Simulation summary

DFT (PBE) gives an atomically thin sheet of BiSbGa2Te6 (+1.5% equibiaxial in-plane strain) (remark: doubtful) an ionization energy of 5.03 eV.
SCAN gives an atomically thin sheet of Mo2S3Se (remark: doubtful) an ionization energy of 6.22 eV.